Simulation summary

Calculations on the (100) LaSi2NbO8 surface (I-4m2, no. 119) (6.9 Å film) with HSE06@PBE yield a computed min. direct gap of 4.657 eV.
With r2SCAN meta-GGA, we obtain for the (010) GdScSi2 surface (Amm2, no. 38) (12.5 Å film) a work function φ of 3.51 eV.